## Rb2TeCl4 (P4/mmm)
r²SCAN+rVV10 results
crystallographic density D_x: 3.11 g/cm³
energy above the convex hull of competing phases: 55 meV/atom
atomisation energy per atom: 2.92 eV atom⁻¹